First-principles data

rhombohedral ordered In$_{0.5}$Al$_{0.5}$N in R3m was studied in PET-MAD-S 1.6 (machine-learned potential) (remark: without LO-TO splitting), where its highest optical phonon frequency at Γ equals 792 cm⁻¹.